Q: What does r2SCAN on r2SCAN+rVV10 geometries give for a t-HfO2 (112) slab in vacuum (P42/nmc, 8 cation layers) (indexed on a 3.6 × 3.6 × 5.2 Å cell, with 2 H2O taken up on each face per 36 Å² cell) (remark: not checked against measurements; it may have no barrier to the lower form; only metastable)?
A: The E_form from bulk monoclinic P21/c and free molecular H2O at 0 K is 163.7 meV per cation.